First-principles data

At the BLYP+D3 level, sphalerite zinc telluride (biaxial ε∥ = +1.2%, (001) plane) shows an elastic strain energy of 1.404 meV/atom and an average of the two in-plane principal stresses (tension taken as positive) of 0.624 GPa.

At the DFT (LDA) level, 3R-MoSSe in R3m (+2% uniaxial strain along [11-20]) shows a calculated direct band gap of 1.573 eV.

At the DFT-PBEsol level, Ga3Al4P2As5 in Cm (-3% biaxial strain in the (010) plane, other dimensions held) shows a CBM effective mass of 0.32 m₀.

According to DFT-HSE06, ordered In0.25Al0.75N in P3m1, no. 156 (under 6 GPa pressure) has a calculated direct band gap of 2.633 eV.

Measurements on ZrC (Fm-3m) find a formation enthalpy of -44.1 kcal/mol, or -0.956 eV/atom (298 K). According to DFT-r2SCAN, rock-salt zirconium carbide has an enthalpy of formation of -1.07 eV atom⁻¹.

At the PBE+D4 level, Li2AuP in P63/mmc (+2.4% biaxial strain in the (0001) plane) shows a volume of 15.6 Å³/atom.

According to HSE06@PBE, pyrochlore Y2Hf2O7 in Fd-3m has a calculated energy gap of 4.93 eV.

At the DFT-PBE level, η-Hf3N2 in R-3m, no. 166 ([0001] axis strained uniaxially by -2%) shows an avg. transverse strain εT of 0.518 %.

At the DFT-r2SCAN level, Mo2N5Si2V in R3m, no. 160 ([0001] axis strained uniaxially by -1.5%) shows a density of states N(E) averaged over approximately EF ± 0.2 eV of 0.440 states/eV per atom.

At the HSE06@PBE level, Ga4S2SeTe in P3m1, no. 156 (biaxial ε∥ = -1.6%, (0001) plane) shows a calculated direct band gap of 1.032 eV.

At the DFT-PBE level, GePd2 in P6_3/mmc, no. 194 shows a volume of 15.3 Å³/atom.

At the DFT-PBEsol level, AlBi2O6Ru in Fm-3m, no. 225 (under 8 GPa pressure) shows a density of states N(E) averaged over approximately EF ± 0.2 eV of 0.421 states/eV per atom and a degree of spin polarisation around EF of -14.54 %.